LDA gives CdZnSeTe (P3m1) (-4.5% equibiaxial strain in (0001)) a cell volume per atom of 26 Å³ per atom.